Calculated properties

Q: What does DFT (LDA) give for rhombohedral BeCd₃Te₃S (space group R3m) (remark: doubtful)?
A: The harmonic average of the effective mass of holes over crystal directions is 0.330 m_0.